{"compound": "β-Si3N4(0001) with 6.0 NH2 and 6.0 NH per nm²", "system": "reaction N-SiCl3* + N2H4 → N-SiCl2(NHNH2)* + HCl (co-reactant's ligand exchange; following N-H* + SiCl4 → N-SiCl3* + HCl; the grafted Si is bonded to one NH of the surface), 1.50 nm² cell", "method": "rev-vdW-DF2//r2SCAN+rVV10", "remark": "r2SCAN+rVV10 missed its lab check on barriers", "activation energy from the adsorbed state [eV]": 0.69, "relative energy of the transition state (zero = separated reactants) [eV]": 0.07}
{"compound": "amorphous Al2O3 with 7.2×10¹⁴ OH/cm²", "system": "reaction SiH3(nBu) → SiH2(nBu)* + H* (SiH3(nBu) = butylsilane), in-plane cell area 1.11 nm²", "method": "rev-vdW-DF2//r2SCAN+rVV10", "remark": "r2SCAN+rVV10 missed its lab check on barriers; includes a surface proton's move; one patch of a glass that a learned potential made; the slab has a lower form", "activation barrier from the adsorbed state [eV]": 0.93}
{"compound": "OH-covered amorphous SiO2 (4.1 nm⁻²)", "system": "etch step (*O)2SiF2 + H2O(g) → (*O)SiF2(OH) + *OH (H2O breaking the Si-O back bond; once the site has reacted with 1 HF), initial Si site coordination: 2 F at 1.57/1.57 Å + 2 O at 1.61/1.61 Å, A_cell = 1.45 nm²", "method": "r2SCAN+rVV10", "remark": "this method missed its lab check on barriers; a higher saddle may lie on the way; one patch of a glass that a learned potential made; one site of one small amorphous model; the surface is metastable, as it has a lower form", "activation energy from the adsorbed state [eV]": 1.59, "apparent activation barrier relative to the separated reactants [eV]": 0.79, "reverse barrier [eV]": 1.20}
{"compound": "otherwise adsorbate-free Si(001)-(2×1) capped by one monolayer of Ge", "system": "reaction SiHCl2* → SiHCl* + Cl* (decomposition of an adsorbed fragment; the group's Cl moves to a surface Ge atom that is three or more bonds from its site, and its Si atom bonds to a surface Ge atom that is two bonds from its site) at the two atoms of one dimer (Ge-SiHCl2 and Ge-H), in-plane supercell area 2.36 nm²", "method": "HSE06-D3(BJ)//r2SCAN+rVV10", "remark": "r2SCAN+rVV10 missed its lab check on barriers; a state with two lone dangling bonds may have a lower, spin-polarized form", "energy barrier [eV]": 0.90, "reverse barrier [eV]": 0.58}
{"compound": "clean Si(001)-2×1", "system": "reaction SbH3(g) → SbH2* + H* (dissociative adsorption) at neighbouring atoms of two dimers in one row (bare Si and bare Si), 2.36 nm² cell", "method": "HSE06-D3(BJ)//r2SCAN+rVV10", "remark": "r2SCAN+rVV10 missed its lab check on barriers; a state with two lone dangling bonds may have a lower, spin-polarized form", "activation energy from the adsorbed state [eV]": 0.09, "relative energy of the transition state (zero = separated reactants) [eV]": -0.69, "reverse barrier [eV]": 1.92}
{"compound": "unpassivated AlN(10-10) surface", "system": "etch step *AlBr + HBr(g) → *AlBr-Br + H (on 1 N) (HBr splitting its H-Br bond; once the site has reacted with 1 HBr), A_cell = 0.93 nm²", "method": "r2SCAN+rVV10", "remark": "not checked against measurements; a barrierless path may exist", "activation barrier (from an intermediate) [eV]": 0.23, "transition state energy E_TS referenced to the free reactants [eV]": -0.75}
{"compound": "a-HfO2 surface, OH coverage 6.7 nm⁻²", "system": "reaction O-H* + Ta(NMe2)5 → O-Ta(NMe2)4* + HNMe2 (first ligand exchange), in-plane supercell area 1.19 nm²", "method": "HSE06-D3(BJ)//r2SCAN+rVV10", "remark": "r2SCAN+rVV10 missed its lab check on barriers; a barrierless path may exist; a more strongly bound state lies off this path; one patch of a glass that a learned potential made", "activation energy from the adsorbed state [eV]": 0.11}
{"compound": "H-terminated Ge(110) except at the reaction site", "system": "reaction Si3H8(g) → Si2H5* + SiH3* (dissociative adsorption) at two bonded surface atoms (bare Ge and bare Ge), in-plane supercell area 1.36 nm²", "method": "rev-vdW-DF2//r2SCAN+rVV10", "remark": "r2SCAN+rVV10 missed its lab check on barriers", "activation energy from the adsorbed state [eV]": 0.93, "relative energy of the transition state (zero = separated reactants) [eV]": 0.45, "reverse barrier [eV]": 2.02, "overall kinetic barrier (largest cumulative energy climb between any state and a later one) [eV]": 0.93}